First-principles data

Au$_{8}$Ag$_{3}$In$_{2}$ in Cmmm
functional: r2SCAN+SOC
N(E) within ~0.4 eV of E$_{F}$: 0.300 states/eV per atom